Relaxed structures from a DFT study of Mn on In's site in InAlP2 (P-4m2)

They can include metastable forms and reference structures, such as a clean host or a free molecule. Learned potentials proposed many of the starting structures, and made any amorphous part.

A periodic cell (Al12In11MnP24, charge +4), relaxed in r2SCAN:
48
Lattice="-4.0164 -8.0328 -5.6938 4.0164 -8.0328 5.6938 -8.0328 4.0164 5.6938" pbc="T T T"
Al -6.058 -6.087 -2.886
P -2.017 -12.014 -1.551
P -6.03 -8.059 -1.553
P -2.021 -8.053 -1.552
P -2.062 -4.075 -1.581
P -6.067 -4.05 -1.606
In -4.025 -12.019 -0.017
In -4.026 -8.036 -0.005
In -8.027 -4.034 0.014
In -4.07 -4.049 -0.022
P 0.01 -1.765 1.344
P -0.017 -14.332 1.36
P -8.023 -6.05 1.537
P -8.033 -1.996 1.518
P -4.029 -10.059 1.627
P 0.031 -10.044 1.589
P -4.003 -6.04 1.591
P 0.036 -6.015 1.583
P -4.028 -2.031 1.551
Al -10.017 -5.995 2.808
Al -6.023 -6.001 2.847
Al -1.97 -5.996 2.843
Al -10.028 -2.067 2.804
Al -6.048 -2.028 2.835
Al -2.009 -1.971 2.793
Al -6.054 -9.989 2.875
Al -1.983 -10.034 2.85
P -1.937 -8.014 4.127
P -6.023 -4.008 4.138
P -1.973 -3.973 4.098
P -6.036 -0.018 4.142
P -5.979 -8.011 4.167
P 2.264 -8.043 4.323
P -6.354 -12.044 4.36
In -3.993 -3.988 5.646
In -8.063 -0.034 5.644
In -8.007 -7.989 5.653
In -3.947 -8.009 5.685
In 0.007 -8.03 5.734
Mn 3.988 -8.036 5.697
In -8.018 -4.014 5.694
In -4.032 -0.009 5.676
P -4.01 -5.989 7.228
P -0.052 -5.977 7.278
P -3.997 -2.022 7.258
Al -5.98 -6.061 8.563
Al -2.067 -6.06 8.562
Al -5.98 -1.971 8.565

A periodic cell (Al12In11MnP24, charge +4, atomic moments summing to 2.4 μB), relaxed in r2SCAN:
48
Lattice="-4.0164 -8.0328 -5.6938 4.0164 -8.0328 5.6938 -8.0328 4.0164 5.6938" pbc="T T T"
Al -6.049 -6.068 -2.875
P -2.005 -12.002 -1.558
P -6.03 -8.044 -1.56
P -6.063 -4.051 -1.589
P -2.039 -4.067 -1.573
P -1.998 -8.042 -1.536
In -4.012 -12.023 -0.034
In -4.021 -8.043 -0.028
In 0.01 -8.036 0.024
In -8.065 -4.035 -0.024
In -4.047 -4.042 -0.043
Mn -0.014 0 0.011
P -0.017 -14.213 1.422
P 0.005 -1.851 1.416
P -8.039 -2.016 1.547
P -4.026 -2.026 1.545
P -4.036 -10.055 1.63
P 0.029 -10.057 1.594
P -8.022 -6.034 1.559
P -3.996 -6.039 1.582
P 0.051 -6.006 1.578
Al -10.028 -5.982 2.828
Al -1.96 -6.006 2.836
Al -10.048 -2.064 2.824
Al -6.03 -2.024 2.84
Al -2.014 -1.972 2.799
Al -6.071 -10.011 2.889
Al -1.982 -10.042 2.857
Al -6.007 -6.022 2.855
P -1.945 -8.017 4.131
P -6.046 -4.017 4.139
P -1.976 -3.98 4.103
P -6.043 -0.019 4.136
P -6.009 -8.017 4.159
P -6.227 -12.053 4.259
P 2.186 -8.026 4.253
In -3.973 -8.033 5.648
In -4.004 -4 5.613
In -4.029 -0.003 5.645
In -8.023 -8.025 5.677
In 0.035 -8.018 5.711
In -8.054 -0.011 5.658
P -4.023 -6.014 7.241
P -0.046 -5.979 7.288
P -4.013 -2.008 7.254
Al -5.996 -6.061 8.569
Al -2.071 -6.049 8.569
Al -5.985 -1.965 8.572

A periodic cell (Al12In11MnP24, charge +2, atomic moments summing to 2.4 μB), relaxed in r2SCAN with forces of up to 0.10 eV/Å left:
48
Lattice="-4.0164 -8.0328 -5.6938 4.0164 -8.0328 5.6938 -8.0328 4.0164 5.6938" pbc="T T T"
Al -6.072 -6.071 -2.86
P -2.02 -12.009 -1.561
P -6.026 -8.044 -1.555
P -2.049 -4.062 -1.574
P -6.061 -4.047 -1.588
P -2.015 -8.041 -1.536
In -4.019 -12.025 0.008
In -4.029 -8.043 0.025
In -8.056 -4.027 0.015
In -4.05 -4.039 -0.005
P -0.022 -14.213 1.426
P 0.003 -1.85 1.424
P -8.016 -6.031 1.544
P -8.035 -2.012 1.537
P -4.028 -2.023 1.529
P -4.038 -10.053 1.598
P 0.021 -10.06 1.583
P -4 -6.029 1.556
P 0.042 -6.004 1.576
Al -10.007 -5.981 2.826
Al -6.001 -6.013 2.844
Al -1.985 -6.007 2.841
Al -10.034 -2.063 2.819
Al -6.027 -2.021 2.838
Al -2.034 -1.974 2.816
Al -6.067 -10.008 2.866
Al -2.007 -10.044 2.855
P -5.996 -8.017 4.145
P -1.947 -8.021 4.128
P -6.026 -4.015 4.138
P -1.973 -3.985 4.104
P -6.03 -0.015 4.135
P 2.182 -8.03 4.245
P -6.226 -12.053 4.253
In -8.048 -0.004 5.646
In -8.016 -8.033 5.654
In -3.971 -8.036 5.684
In 0.026 -8.019 5.739
Mn 4.003 -8.035 5.695
In -8.019 -4.017 5.697
In -3.993 -4.005 5.658
In -4.023 0 5.686
P -4.019 -6.018 7.224
P -4.009 -2.01 7.233
P -0.044 -5.993 7.263
Al -5.982 -6.068 8.549
Al -2.069 -6.053 8.555
Al -5.968 -1.964 8.554

A periodic cell (Al12In11MnP24, atomic moments summing to 3.7 μB), relaxed in r2SCAN with forces of up to 0.22 eV/Å left:
48
Lattice="-4.0164 -8.0328 -5.6938 4.0164 -8.0328 5.6938 -8.0328 4.0164 5.6938" pbc="T T T"
Al -6.033 -6.055 -2.851
P -2.009 -12.051 -1.573
P -6.034 -4.033 -1.572
P -2.031 -4.018 -1.568
P -6.043 -8.034 -1.527
P -2.005 -8.031 -1.522
In -4.004 -12.053 -0.002
In -4.026 -8.036 0.02
In -8.079 -4.021 -0.036
In -4.036 -4.017 0.001
Mn -0.002 -0.001 0
P 0.002 -14.227 1.517
P 0.009 -10.075 1.545
P 0.015 -5.989 1.548
P -8.034 -2.018 1.536
P -4.024 -2.001 1.545
P -0.009 -1.838 1.52
P -4.02 -10.055 1.559
P -8.036 -6.011 1.551
P -4.017 -6.021 1.56
Al -2.005 -10.053 2.839
Al -10.035 -5.994 2.846
Al -6.03 -6.027 2.847
Al -1.998 -6.021 2.841
Al -10.032 -2.034 2.843
Al -6.034 -2.004 2.838
Al -2.021 -1.98 2.846
Al -6.034 -10.07 2.854
P -6.011 -8.047 4.13
P -1.98 -8.037 4.123
P -6.022 -4.013 4.131
P -1.989 -4.006 4.121
P -6.031 0.014 4.127
P -6.139 -12.05 4.196
P 2.115 -8.043 4.198
In -8.02 -8.107 5.675
In -3.993 -8.039 5.682
In 0.045 -8.029 5.675
In -8.016 -4.016 5.699
In -4.005 -4.007 5.674
In -4.04 0.009 5.704
In -8.039 0.076 5.672
P -4.013 -6.022 7.218
P -0.008 -6.023 7.245
P -4.013 -2.006 7.235
Al -6.007 -6.01 8.539
Al -2.023 -5.996 8.541
Al -6.003 -2.034 8.547

A periodic cell (Al12In11MnP24, charge -2, atomic moments summing to 4.1 μB), relaxed in r2SCAN with forces of up to 0.15 eV/Å left:
48
Lattice="-4.0164 -8.0328 -5.6938 4.0164 -8.0328 5.6938 -8.0328 4.0164 5.6938" pbc="T T T"
Mn -4.014 -8.037 -5.684
Al -2.044 -10.039 -2.858
Al -5.982 -6.032 -2.867
Al -2.041 -6.025 -2.859
P -1.996 -12.061 -1.568
P -6.03 -4.019 -1.559
P -2.011 -4.007 -1.562
P -6.032 -8.031 -1.543
P -2.007 -8.033 -1.543
In -3.994 -12.065 -0.001
In 0.005 -12.104 0.03
In -4.019 -8.037 0.009
In 0.002 -8.033 0.006
In -8.097 -4.016 -0.047
In -4.019 -4 0
In -0.009 -3.963 0.031
P 0.006 -14.159 1.508
P -8.052 -6.012 1.542
P -8.048 -2.018 1.54
P 0 -1.909 1.512
P -4.013 -10.051 1.558
P 0.01 -10.046 1.552
P -4.018 -6.018 1.558
P 0.006 -6.019 1.552
P -4.01 -1.993 1.561
Al -1.996 -10.043 2.845
Al -6.045 -6.032 2.837
Al -1.997 -6.031 2.847
Al -6.039 -2 2.834
Al -1.968 -1.996 2.83
Al -6.037 -10.082 2.856
Al 2.018 -6.066 2.868
P -6.035 -8.046 4.12
P -1.988 -8.036 4.141
P -6.029 -4.017 4.124
P -1.991 -4.016 4.129
P -6.046 0.011 4.121
P -6.138 -12.052 4.167
P 2.122 -8.036 4.182
In -4.017 -8.042 5.676
In 0.072 -8.028 5.668
In -4.011 -4.013 5.677
In -4.038 0.009 5.684
P -4.017 -6.027 7.221
P -4.021 -2.004 7.228
P 0.012 -6.032 7.254
Al -2.015 -5.99 8.543
Al -6.01 -5.99 8.56

A periodic cell (Al12In11MnP24, charge -1, atomic moments summing to 4.3 μB), relaxed in r2SCAN with forces of up to 0.11 eV/Å left:
48
Lattice="-4.0164 -8.0328 -5.6938 4.0164 -8.0328 5.6938 -8.0328 4.0164 5.6938" pbc="T T T"
Mn -4.012 -8.032 -5.687
Al -2.041 -10.045 -2.864
Al -5.997 -6.026 -2.869
Al -2.042 -6.024 -2.866
P -1.998 -12.055 -1.558
P -6.027 -8.034 -1.555
P -2.009 -8.035 -1.555
P -6.037 -4.018 -1.561
P -2.012 -4.015 -1.559
In -4.003 -12.056 -0.002
In 0.011 -12.095 0.02
In -4.018 -8.037 0
In -0.002 -8.033 0
In -8.084 -4.018 -0.035
In -4.023 -4.008 -0.007
In -0.005 -3.97 0.019
P -0.003 -14.139 1.507
P 0.01 -10.048 1.55
P -8.046 -6.019 1.546
P 0.009 -6.017 1.548
P -8.044 -2.015 1.544
P -0.001 -1.925 1.507
P -4.018 -10.046 1.557
P -4.019 -6.021 1.551
P -4.013 -2.004 1.551
Al -1.999 -10.042 2.842
Al -6.036 -6.028 2.84
Al -1.999 -6.029 2.84
Al -6.031 -2.004 2.834
Al -1.977 -2.005 2.825
Al -6.033 -10.074 2.861
Al 2.015 -10.012 2.868
Al 2.015 -6.057 2.867
P -6.02 -8.039 4.13
P -1.991 -8.034 4.138
P -6.024 -4.016 4.132
P -2 -4.017 4.13
P -6.038 0.003 4.131
P -6.119 -12.051 4.176
P 2.103 -8.034 4.186
In -4.007 -8.036 5.688
In 0.056 -8.03 5.673
In -4.009 -4.014 5.688
In -4.024 0.005 5.685
P -4.016 -6.026 7.235
P 0.001 -6.026 7.248
P -4.019 -2.002 7.235
Al -2.011 -5.996 8.551

A periodic cell (Al12In11MnP24, charge +1, atomic moments summing to 3.1 μB), relaxed in r2SCAN:
48
Lattice="-4.0164 -8.0328 -5.6938 4.0164 -8.0328 5.6938 -8.0328 4.0164 5.6938" pbc="T T T"
Al -6.052 -6.051 -2.831
Al -2.009 -6.056 -2.838
P -2 -12.041 -1.553
P -2.039 -4.031 -1.558
P -6.033 -8.032 -1.53
P -2.007 -8.036 -1.52
P -6.079 -4.033 -1.548
In -4.004 -12.04 0.007
In -4.024 -8.037 0.03
In -8.13 -4.019 0
In -4.049 -4.021 0.008
In -0.015 -3.952 -0.017
Mn -0.008 0.003 0.007
P -0.015 -14.218 1.516
P -8.046 -6.02 1.548
P -8.053 -2.007 1.537
P -4.019 -2.007 1.547
P -0.003 -1.844 1.512
P -4.018 -10.052 1.581
P 0.014 -10.08 1.563
P -4.009 -6.022 1.566
P 0.036 -5.991 1.556
Al -6.054 -10.041 2.836
Al -6.025 -6.022 2.842
Al -1.981 -6.01 2.84
Al -6.04 -2.007 2.832
Al -1.999 -10.055 2.859
Al -10.03 -5.995 2.859
Al -2.02 -1.978 2.852
P -6.005 -8.042 4.128
P -1.927 -8.029 4.125
P -6.033 -4.012 4.124
P -1.977 -3.999 4.122
P -6.051 0.007 4.122
P -6.227 -12.061 4.164
P 2.192 -8.038 4.165
In -8.006 -8.097 5.678
In -3.97 -8.047 5.66
In 0.093 -8.032 5.706
In -8.016 -4.02 5.704
In -4.007 -4.011 5.654
In -4.045 0.016 5.681
P -4.019 -6.032 7.194
P -0.009 -6.017 7.248
P -4.008 -2.003 7.207
Al -5.987 -6.053 8.526
Al -2.05 -6.034 8.511
Al -5.972 -1.987 8.53

A periodic cell (Al24In23MnP48, atomic moments summing to 3.7 μB), relaxed in r2SCAN:
96
Lattice="0 8.0328 11.3876 8.0328 -12.0491 0 8.0328 12.0491 0" pbc="T T T"
In 4.014 -4.008 0.003
In 12.052 -4.01 0.002
In 4.016 4.011 0.002
In 12.056 4.01 0.002
Mn 8.032 12.044 0.017
P 8.049 -10.197 1.543
P 8.034 -6.087 1.532
P 4.011 -1.995 1.544
P 8.031 -2.018 1.545
P 12.048 -2 1.546
P 4.019 2 1.547
P 8.035 2.023 1.543
P 12.057 1.996 1.543
P 4.018 6.024 1.546
P 12.05 6.024 1.545
P 8.031 6.088 1.532
P 8.02 10.19 1.545
Al 6.025 -6.041 2.837
Al 10.04 -6.039 2.837
Al 6.018 -2.006 2.838
Al 10.04 -2.008 2.839
Al 2.017 1.985 2.85
Al 6.024 2.013 2.841
Al 10.047 2.01 2.837
Al 14.062 1.974 2.841
Al 6.025 6.04 2.839
Al 10.038 6.042 2.837
Al 6.016 10.064 2.848
Al 10.037 10.076 2.841
P 6.026 -4.023 4.125
P 10.043 -4.024 4.126
P 6.028 0.002 4.14
P 10.04 0.002 4.139
P 2.011 4.006 4.136
P 6.029 4.027 4.135
P 10.041 4.024 4.13
P 14.064 3.997 4.128
P 6.028 8.045 4.134
P 10.035 8.052 4.125
P 2.026 0.002 4.174
P 14.048 -0.004 4.171
In 8.035 -8.031 5.686
In 8.034 -4.017 5.68
In 4.036 -0.005 5.718
In 8.034 -0.002 5.692
In 12.036 -0.002 5.71
In 4.019 4.021 5.695
In 8.036 4.02 5.69
In 12.052 4.016 5.684
In 4.017 8.038 5.685
In 8.035 8.037 5.689
In 12.047 8.04 5.679
In 8.035 12.05 5.705
P 8.031 -6.023 7.23
P 8.036 -2.014 7.233
P 8.033 2.009 7.243
P 12.046 2.014 7.248
P 4.007 6.035 7.246
P 8.031 6.027 7.24
P 12.052 6.03 7.232
P 4.011 10.035 7.25
P 8.035 10.036 7.248
P 8.034 14.066 7.247
P 4.022 2.013 7.253
P 12.064 10.025 7.257
Al 10.033 -2.041 8.547
Al 6.029 2 8.549
Al 10.037 2.004 8.545
Al 6.02 6.028 8.54
Al 10.041 6.028 8.535
Al 14.06 6.056 8.539
Al 6.023 10.04 8.542
Al 10.045 10.038 8.543
Al 6.024 14.068 8.543
Al 10.04 14.07 8.548
Al 6.043 -2.052 8.556
Al 1.992 6.064 8.552
P 6.03 -0.024 9.835
P 10.046 -0.018 9.831
P 2.009 4.04 9.835
P 6.026 4.013 9.836
P 10.044 4.015 9.834
P 14.056 4.038 9.831
P 6.014 8.035 9.838
P 10.057 8.031 9.838
P 6.023 12.056 9.834
P 10.047 12.055 9.835
P 1.894 8.042 9.89
P 14.175 8.017 9.889
In 8.041 -0.106 11.381
In 8.035 3.99 11.385
In 3.963 8.038 11.354
In 8.035 8.034 11.379
In 12.107 8.028 11.353
In 8.035 12.082 11.382
In 8.03 16.175 11.379

A periodic cell (Al24In23MnP48, charge -1, atomic moments summing to 4.3 μB), relaxed in r2SCAN:
96
Lattice="0 8.0328 11.3876 8.0328 -12.0491 0 8.0328 12.0491 0" pbc="T T T"
In 8.036 -8.095 0.031
In 4.009 -4.008 0.002
In 8.035 -4.025 0.006
In 12.059 -4.009 0.003
In 4.011 4.009 0.002
In 8.034 4.027 0.004
In 12.058 4.01 0.002
In 8.034 8.095 0.032
Mn 8.033 12.046 0.019
P 8.034 -10.126 1.524
P 8.033 -6.04 1.547
P 4.005 -1.999 1.549
P 12.06 -2.001 1.549
P 4.006 1.999 1.549
P 12.061 2 1.549
P 4.017 6.024 1.55
P 8.034 6.039 1.548
P 12.05 6.024 1.55
P 8.033 10.123 1.526
P 8.033 -2.009 1.554
P 8.034 2.011 1.552
Al 6.026 -6.025 2.849
Al 10.038 -6.026 2.848
Al 6.013 -2.005 2.841
Al 10.05 -2.006 2.841
Al 1.975 2.006 2.831
Al 6.014 2.007 2.84
Al 10.051 2.007 2.841
Al 14.09 2.005 2.831
Al 6.026 6.026 2.848
Al 10.039 6.026 2.848
Al 6.056 10.043 2.832
Al 10.007 10.043 2.832
P 6.026 -4.013 4.141
P 10.043 -4.014 4.141
P 2.011 0 4.144
P 6.025 0.001 4.143
P 10.043 0.001 4.143
P 14.058 -0.001 4.145
P 2.011 4.015 4.141
P 6.025 4.014 4.144
P 10.046 4.014 4.144
P 14.059 4.014 4.141
P 6.024 8.033 4.143
P 10.044 8.034 4.142
In 8.034 -8.027 5.694
In 8.035 -4.017 5.701
In 4.012 -0.005 5.698
In 8.033 -0.005 5.698
In 12.056 -0.004 5.697
In 4.013 4.022 5.698
In 8.035 4.019 5.697
In 12.057 4.022 5.699
In 4.02 8.033 5.7
In 8.034 8.033 5.691
In 12.048 8.033 5.698
In 8.034 12.048 5.691
P 8.034 -6.027 7.246
P 8.034 -2.009 7.246
P 4.019 2.008 7.248
P 8.032 2.01 7.248
P 12.048 2.008 7.248
P 8.033 6.027 7.25
P 8.034 10.038 7.248
P 8.033 14.056 7.246
P 4.012 6.026 7.253
P 12.054 6.027 7.252
P 4.011 10.04 7.251
P 12.057 10.038 7.251
Al 6.02 6.029 8.547
Al 10.044 6.03 8.547
Al 6.021 10.038 8.543
Al 10.045 10.037 8.543
Al 6.025 14.067 8.548
Al 10.039 14.066 8.548
Al 6.031 -2.045 8.566
Al 10.035 -2.044 8.565
Al 6.024 1.999 8.552
Al 10.039 2 8.551
Al 2.001 6.058 8.566
Al 14.063 6.058 8.565
P 6.035 -0.011 9.841
P 10.036 -0.01 9.839
P 2.002 4.024 9.84
P 6.027 4.015 9.839
P 10.043 4.016 9.839
P 14.067 4.025 9.84
P 6.015 8.035 9.847
P 10.055 8.035 9.848
P 10.042 12.05 9.837
P 6.026 12.051 9.837
P 1.912 8.031 9.874
P 14.157 8.03 9.873
In 3.953 8.034 11.357
In 8.035 8.034 11.386
In 12.116 8.033 11.358

A periodic cell (Al24In23MnP48, charge +1, atomic moments summing to 3.1 μB), relaxed in r2SCAN:
96
Lattice="0 8.0328 11.3876 8.0328 -12.0491 0 8.0328 12.0491 0" pbc="T T T"
In 4.016 -4.016 0
In 8.034 -4.042 -0.001
In 12.05 -4.016 0.002
In 12.136 -0.001 0
In 4.016 4.014 0.001
In 12.056 4.016 0.001
Mn 8.041 12.041 0.013
P 8.029 -10.215 1.526
P 8.033 -6.085 1.537
P 4.001 -2.002 1.544
P 8.03 -2.014 1.54
P 12.06 -2.005 1.548
P 4.006 2.002 1.548
P 12.062 2.005 1.549
P 4.019 6.022 1.547
P 12.048 6.024 1.548
P 8.032 6.084 1.542
P 8.019 10.201 1.524
P 8.035 2.028 1.551
Al 6.023 -6.04 2.837
Al 10.041 -6.04 2.833
Al 6.018 -2.003 2.834
Al 10.04 -2.004 2.834
Al 6.019 2.015 2.845
Al 10.047 2.014 2.845
Al 6.023 6.042 2.843
Al 10.04 6.039 2.843
Al 2.012 1.972 2.857
Al 14.053 1.971 2.859
Al 6.017 10.065 2.86
Al 10.039 10.072 2.852
P 6.021 -4.021 4.12
P 10.05 -4.023 4.118
P 6.02 0.002 4.135
P 10.046 0.001 4.136
P 2.004 3.999 4.126
P 6.024 4.032 4.141
P 10.044 4.029 4.145
P 14.062 3.997 4.128
P 6.035 8.045 4.141
P 10.028 8.051 4.134
P 2.017 -0.008 4.187
P 14.048 -0.01 4.185
In 8.036 -4.013 5.659
In 4.042 -0.005 5.724
In 8.033 0.02 5.671
In 12.028 0.002 5.718
In 4.01 4.013 5.692
In 8.033 4.022 5.696
In 12.057 4.011 5.695
In 4.015 8.04 5.683
In 8.033 8.032 5.702
In 12.052 8.039 5.679
In 8.031 12.042 5.725
In 8.033 16.046 5.675
P 8.034 -6.028 7.202
P 8.039 -2.001 7.204
P 8.032 2.009 7.243
P 4 6.037 7.246
P 12.066 6.04 7.25
P 4.019 2.012 7.256
P 12.046 2.012 7.261
P 8.033 6.028 7.256
P 4.002 10.029 7.262
P 8.034 10.025 7.267
P 12.074 10.016 7.268
P 8.034 14.063 7.252
Al 6.073 -2.006 8.536
Al 10.011 -2.007 8.529
Al 6.029 2.007 8.546
Al 10.033 2.009 8.547
Al 1.975 6.026 8.526
Al 6.012 6.023 8.544
Al 10.049 6.026 8.546
Al 14.094 6.021 8.527
Al 6.027 14.061 8.547
Al 10.039 14.063 8.549
Al 6.015 10.04 8.553
Al 10.053 10.038 8.554
P 6.034 -0.011 9.839
P 10.041 -0.012 9.836
P 2.008 4.032 9.836
P 6.025 4.014 9.839
P 10.044 4.016 9.84
P 14.059 4.03 9.836
P 5.98 8.031 9.846
P 6.023 12.053 9.84
P 10.049 12.052 9.839
P 1.823 8.036 9.86
P 10.088 8.031 9.85
P 14.247 8.03 9.873
In 8.04 -0.093 11.386
In 3.928 8.035 11.382
In 8.031 8.04 11.38
In 8.036 12.081 11.384
In 8.034 16.155 11.38

A periodic cell (Al12In11MnP24, charge +2, net moment 2 μB), relaxed in HSE06:
48
Lattice="-4.0164 -8.0328 -5.6938 4.0164 -8.0328 5.6938 -8.0328 4.0164 5.6938" pbc="T T T"
Al -6.069 -6.057 -2.836
P -2.019 -12.026 -1.556
P -6.063 -4.033 -1.565
P -2.047 -4.04 -1.556
P -6.032 -8.043 -1.541
P -2.011 -8.039 -1.529
In -4.016 -12.035 0.007
In -4.026 -8.034 0.017
In -8.063 -4.021 0.027
In -4.047 -4.032 0.005
P -0.021 -14.143 1.504
P -8.02 -6.028 1.545
P -8.039 -2.009 1.545
P -4.026 -2.018 1.534
P 0.006 -1.908 1.496
P -4.027 -10.052 1.577
P 0.017 -10.07 1.566
P -4.005 -6.03 1.555
P 0.032 -6.005 1.563
Al -6.058 -10.006 2.842
Al -10.003 -5.992 2.843
Al -6.006 -6.011 2.847
Al -1.989 -6.011 2.843
Al -10.033 -2.042 2.842
Al -6.029 -2.017 2.842
Al -2.036 -1.984 2.838
Al -2.005 -10.045 2.85
P -5.995 -8.023 4.139
P -1.955 -8.028 4.129
P -6.027 -4.013 4.145
P -1.981 -4 4.123
P -6.035 -0.009 4.135
P -6.149 -12.056 4.178
P 2.115 -8.034 4.17
In -8.013 -8.045 5.645
In -8.048 0.01 5.648
In -3.975 -8.045 5.681
In 0.03 -8.027 5.728
Mn 4.003 -8.028 5.689
In -8.021 -4.018 5.692
In -3.998 -4.012 5.666
In -4.032 0.007 5.686
P -4.016 -6.031 7.21
P -0.022 -6.006 7.248
P -4.012 -2.007 7.218
Al -5.986 -6.065 8.528
Al -2.053 -6.055 8.533
Al -5.977 -1.969 8.534

A periodic cell (Al12In11MnP24, charge +1, net moment 3 μB), relaxed in HSE06:
48
Lattice="-4.0164 -8.0328 -5.6938 4.0164 -8.0328 5.6938 -8.0328 4.0164 5.6938" pbc="T T T"
Mn -4.019 -8.029 -5.689
Al -1.993 -10.019 -2.823
Al -6.051 -6.042 -2.821
Al -2.002 -6.047 -2.825
P -2.001 -12.05 -1.545
P -6.035 -8.031 -1.524
P -2.004 -8.034 -1.513
P -6.083 -4.026 -1.535
P -2.043 -4.02 -1.548
In -4.006 -12.044 0.005
In -4.023 -8.033 0.023
In -8.128 -4.017 0.012
In -4.052 -4.02 0.013
In -0.015 -3.954 -0.023
P -8.048 -6.021 1.547
P 0.028 -5.99 1.549
P -8.053 -2.003 1.538
P -4.017 -2.008 1.548
P -0.001 -1.884 1.549
P -0.01 -14.176 1.552
P 0.01 -10.081 1.556
P -4.01 -10.049 1.564
P -4.013 -6.023 1.561
Al -6.044 -10.035 2.819
Al -6.028 -6.02 2.844
Al -1.988 -6.009 2.84
Al -6.039 -2.007 2.836
Al -2.002 -10.055 2.857
Al -2.024 -1.987 2.865
P -6.181 -12.059 4.123
P -6.002 -8.044 4.127
P -1.931 -8.029 4.126
P 2.154 -8.037 4.128
P -6.031 -4.012 4.133
P -1.985 -4.007 4.136
P -6.05 0.009 4.125
In -8.005 -8.094 5.669
In -3.971 -8.051 5.657
In 0.087 -8.037 5.705
In -8.017 -4.02 5.703
In -4.012 -4.013 5.662
In -4.046 0.019 5.68
P -4.017 -6.039 7.187
P 0.002 -6.023 7.238
P -4.009 -1.999 7.198
Al -5.99 -6.055 8.515
Al -2.04 -6.041 8.499
Al -5.977 -1.985 8.518

A periodic cell (Al12In11MnP24, net moment 4 μB), relaxed in HSE06 with forces of up to 0.15 eV/Å left:
48
Lattice="-4.0164 -8.0328 -5.6938 4.0164 -8.0328 5.6938 -8.0328 4.0164 5.6938" pbc="T T T"
Al -6.042 -6.046 -2.845
P -2.013 -12.056 -1.565
P -6.027 -4.029 -1.556
P -2.026 -4.012 -1.565
P -6.042 -8.031 -1.526
P -2 -8.03 -1.523
In -4.007 -12.053 0.002
In -4.022 -8.035 0.012
In -8.079 -4.018 -0.042
In -4.025 -4.01 0.003
P 0.002 -14.194 1.548
P 0.003 -10.089 1.53
P -4.013 -10.046 1.547
P -8.031 -6.008 1.542
P -4.018 -6.021 1.547
P 0.007 -5.977 1.538
P -8.029 -2.016 1.531
P -4.027 -1.996 1.542
P -0.005 -1.875 1.553
Al -6.023 -10.072 2.85
Al -2.004 -10.054 2.842
Al -6.027 -6.024 2.848
Al -2.004 -6.022 2.841
Al -10.022 -2.027 2.85
Al -6.033 -2.003 2.843
Al -10.024 -6.001 2.856
Al -2.028 -1.986 2.854
P -6.015 -8.048 4.13
P -1.991 -8.037 4.131
P -6.024 -4.013 4.144
P -1.993 -4.011 4.132
P -6.03 0.019 4.131
P -6.116 -12.05 4.178
P 2.091 -8.04 4.169
In -8.024 -8.112 5.666
In -4.003 -8.034 5.684
In 0.047 -8.037 5.659
Mn 4.009 -8.035 5.691
In -8.02 -4.016 5.706
In -4.006 -4.014 5.684
In -4.038 0.006 5.706
In -8.041 0.078 5.665
P -4.013 -6.025 7.227
P -0.003 -6.038 7.225
P -4.012 -2.011 7.235
Al -6.018 -6.01 8.534
Al -2.01 -5.993 8.535
Al -6.011 -2.031 8.54

A periodic cell (Al12In11MnP24, charge -1, net moment 5 μB), relaxed in HSE06:
48
Lattice="-4.0164 -8.0328 -5.6938 4.0164 -8.0328 5.6938 -8.0328 4.0164 5.6938" pbc="T T T"
Mn -4.014 -8.034 -5.689
Al -2.036 -10.052 -2.861
Al -5.995 -6.015 -2.864
Al -2.037 -6.014 -2.859
P -1.991 -12.06 -1.554
P -6.033 -8.03 -1.558
P -2.005 -8.034 -1.56
P -6.037 -4.015 -1.54
P -1.996 -4.007 -1.549
In -3.996 -12.062 -0.002
In 0.002 -12.099 0.027
In -4.017 -8.033 -0.013
In -0.006 -8.033 0.001
In -8.089 -4.013 -0.034
In -4.011 -4.005 -0.008
In -0.001 -3.967 0.026
P 0.002 -14.123 1.524
P -4.013 -10.04 1.537
P 0 -10.05 1.537
P -8.041 -6.016 1.542
P -4.016 -6.023 1.541
P -0.001 -6.015 1.538
P -8.042 -2.013 1.543
P -4.014 -1.998 1.546
P -0.001 -1.944 1.526
Al -2.003 -10.046 2.844
Al -6.03 -6.031 2.841
Al -2.002 -6.027 2.847
Al -6.029 -2.002 2.839
Al -1.98 -2.013 2.831
Al -6.021 -10.071 2.856
Al 2.004 -10.015 2.859
Al 2.005 -6.054 2.858
P -6.033 -8.041 4.139
P -1.998 -8.037 4.145
P -6.029 -4.017 4.138
P -2.005 -4.018 4.149
P -6.035 0.008 4.138
P -6.101 -12.051 4.157
P 2.085 -8.035 4.16
In -4.016 -8.036 5.688
In 0.058 -8.032 5.66
In -4.016 -4.019 5.695
In -4.023 0.003 5.689
P -4.018 -6.03 7.239
P 0.009 -6.04 7.238
P -4.017 -2.006 7.238
Al -2.002 -5.998 8.544

A periodic cell (Al12In11MnP24, charge +4), relaxed in HSE06 with forces of up to 0.13 eV/Å left:
48
Lattice="-4.0164 -8.0328 -5.6938 4.0164 -8.0328 5.6938 -8.0328 4.0164 5.6938" pbc="T T T"
Al -6.04 -6.095 -2.9
P -2.011 -11.998 -1.553
P -6.091 -4.075 -1.581
P -2.056 -4.072 -1.574
P -6.037 -8.06 -1.548
P -2 -8.043 -1.535
In -4.066 -4.048 -0.054
In -4.023 -8.046 -0.035
In -8.075 -4.032 -0.001
P -0.013 -14.303 1.364
P 0.011 -1.756 1.36
P -8.023 -6.04 1.54
P -8.035 -2.01 1.524
P -4.04 -10.059 1.647
P 0.033 -10.058 1.593
P -3.999 -6.047 1.596
P 0.058 -6.001 1.585
P -4.024 -2.037 1.553
Al -10.029 -5.975 2.812
Al -1.951 -6.001 2.836
Al -10.043 -2.07 2.81
Al -6.042 -2.021 2.84
Al -1.997 -1.972 2.777
Al -6.083 -10.006 2.889
Al -1.976 -10.048 2.855
Al -6.024 -6.005 2.853
P -1.936 -8.02 4.145
P -6.027 -4.006 4.145
P -1.992 -3.968 4.109
P -6.032 -0.011 4.14
P -5.986 -8.012 4.163
P -6.328 -12.05 4.33
P 2.275 -8.037 4.309
In -4.005 -3.999 5.643
In -0.01 -3.988 5.65
In -8.056 -0.01 5.642
In -8.016 -8.007 5.655
In -3.961 -8.028 5.666
In 0.046 -8.023 5.715
Mn 4.001 -8.028 5.697
In -8.017 -4.011 5.713
In -4.034 -0.009 5.673
P -4.02 -6.003 7.226
P -4.007 -2.012 7.241
P -0.051 -5.971 7.291
Al -5.98 -6.059 8.576
Al -2.085 -6.054 8.564
Al -5.969 -1.966 8.582
